Calculated properties

compound	case	theory	remark	result
SiO2(101) (α-cristobalite, single SiOH: 4.9 nm⁻²)	N atom (in C6H19N3OTa; bonded to 2 C and Ta; N-C 1.45 to 1.46 Å, N-Ta 2.00 Å) of the adsorbed product of the step O-Ta(NMe2)4* + H2O → O-Ta(NMe2)3(OH)* + HNMe2 (earlier: Ta(NMe2)5 binds at O-H and loses NMe2 as HNMe2), coverage 0.61 × 10¹⁴ cm⁻²	HSE06 ΔSCF on r2SCAN+rVV10 geometries	its lab check passed, but had no case like this; the product may have lower forms	core-level N 1s binding energy (from the vacuum level of the adsorbate-free surface, calibrated to one measured line) 403.66 eV
amorphous Si3N4 with 4.3 NH2 and 4.3 NH per nm²	N atom (bonded to 2 C and Zr, and to Si of the surface) of intact adsorbed ZrCp(NMe2)3, coverage 0.86 per nm²	r2SCAN ΔSCF on r2SCAN+rVV10 geometries	its lab check passed, but had no case like this; one small patch, and a learned potential made the glass; the surface is metastable, as it has a lower form; partly dissociated, with a bond stretched by over 18%; a bond of the surface opens	core-level N 1s binding energy (from the vacuum level of the adsorbate-free surface, calibrated to one measured line) 403.45 eV; core-level N 1s binding-energy shift (relative to the substrate's own line) 2.43 eV; initial-state part of the N 1s shift (relative to the substrate's own line) 2.30 eV; final-state (screening) part of the N 1s shift (relative to the substrate's own line) 0.13 eV
pristine ruthenium (0001) substrate	N atom (in C2H6N; bonded to 2 C, and to 2 Ru of the surface) of the adsorbed product of the step SiMe3(NMe2) → SiMe3* + NMe2*, coverage 0.99 × 10¹⁴ cm⁻²	PBEsol ΔSCF on r2SCAN+rVV10 geometries	its lab check passed, but had no case like this; the product may have lower forms	core-level N 1s binding energy (from the Fermi level, calibrated to one measured line) 398.63 eV
clean (100)-oriented TiN surface	N atom (bonded to 2 C and Ta, and to Ti of the surface; one of 3 alike) of intact adsorbed Ta(NMe2)5, coverage 0.86 × 10¹⁴ cm⁻²	RPBE ΔSCF on r2SCAN+rVV10 geometries	its lab check passed, but had no case like this	core-level N 1s binding energy (from the Fermi level, calibrated to one measured line) 398.86 eV; core-level N 1s binding-energy shift (relative to the substrate's own line) 1.64 eV